First-principles data

compound & case & method & remark & result \\
\hline
amorphous organosilicate dielectric (SiCOH) containing one -CH3 group per silicon atom (simulated as Si$_{22}$C$_{22}$O$_{33}$H$_{66}$) & reaction Si-CH3 + HBr → Si-Br + CH4 of one molecule with one Si-CH3 bond, typical bond of 1.84 Å, Si under attack with bonds to O at 1.62, 1.63, 1.63 Å and to C at 1.84 Å, leaving C bonded to 3 H and 1 Si, making 111°, 111° and 111° with the bond & r2SCAN+rVV10 & this method missed its lab check on reaction energies; the glass is a bond-switching model & ΔE$_r$ (free gas + empty glass → reacted glass + free gaseous byproduct, < 0 if favorable) -1.02 eV \\
mono-H-terminated Ge(111), one H per top-layer Ge & etch step (*Ge)GeCl3 + Cl(g) → *Ge• + GeCl4(g) (Cl• breaking the last Ge-Ge back bond), 1.25 nm² supercell & r2SCAN+rVV10 & not checked against measurements; without the halogen atom's spin-orbit coupling & lowest reaction energy found among the sites, separated reactants to separated products -1.04 eV \\
bare Pt(111) & reaction Pt(MeCp)Me3 → C9H15Pt* + H* (dissociative adsorption), 1.07 nm² cell & RPBE//r2SCAN+rVV10 & not checked against measurements; its electronic state is in doubt & E(product) − E(separated reactants) 0.55 eV; reaction energy for the lowest-energy site found, from separated reactants to product 0.50 eV \\
surface reaction hfac(ads) + N$_2$H$_4$(ads) → Hhfac(ads) + NH$_2$NH(ads) on Rh(100) & Hhfac: hexafluoroacetylacetone (enol), hfac: hexafluoroacetylacetonate & r2SCAN+rVV10//rev-vdW-DF2 & not checked against measurements & Δ$_r$E for separately adsorbed species -0.44 eV \\